Simulation summary

Crystal, Method, Co-P internuclear distance to the outgoing ligand in the undissociated reactant [angstrom], Total Wiberg-Mayer bond order to the leaving ligand, Relaxed force constant of the dissociating bond [N/m], "q_Bader(LG), reactant (LG = leaving group) [e]", Electronic dissociation energy to frozen fragments [kJ mol⁻¹]
gas-phase reaction Co(CO)2(NO)(PMe3) → Co(CO)2(NO) + PMe3, PBE0-D3(BJ), 2.184, 0.38, 143, 0.28, 200
gas-phase reaction CoCp(CO)(PF3) → CoCp(CO) + PF3, PBE0-D3(BJ), 2.012, 0.84, 280, -0.01, 151